DFT results

Crystal	Symmetry	Theory	Birefringence	Refractive index
F4InO2Ta	P21/c, #14	HSE06, of the electrons alone, at long wavelengths	0.303	1.723
O4Pb2Ti	P42/mbc, #135	r²SCANh, of the electrons alone, at long wavelengths	0.047	2.335
Bi2SeTe2	R-3m, #166	HSE06+D3, of the electrons alone, at long wavelengths	0.650	4.985
SrAcGaTiO6	P42/mmc	PBE0, of the electrons alone, at long wavelengths	0.006	2.110
ordered Zr0.25Ti0.75O2	Pc, #7	HSE06, of the electrons alone, at long wavelengths	0.092	2.270
CuS2Sc	Pnma, #62	r²SCANh, of the electrons alone, at long wavelengths	0.168	2.798
As6Mg3Si5	R3, #146	r²SCANh, of the electrons alone, at long wavelengths	0.019	2.978
O20Ta3V5	P1, #1	r²SCAN+U, of the electrons alone, at long wavelengths	0.202	2.227